Crystal  Symmetry  System  Method  Remark  Result
Ni4Ga3Ge  P4/mmm  -  GGA-PBEsol  -  bulk modulus B 170 GPa
tetragonal Pt$_2$NbZn  No. 123  lattice fixed to that of MgNbPt$_2$  PET-OMAD-S (machine-learned potential)  without LO-TO splitting  ω$_{max}$(Γ) 203 1/cm
hexagonal Al$_3$RuMo$_2$  No. 194  lattice fixed to that of Nb$_2$RuAl$_3$  r2SCAN meta-GGA  -  mean nearest-neighbour (NN) spacing 2.571 angstrom; mean bond length between the Mo site and its 16 nearest neighbours 3.015 angstrom
GeSi5C5Sn  P3m1  +0.8% biaxial strain in the (0001) plane  HSE06 hybrid DFT  -  calculated energy gap 0.00 eV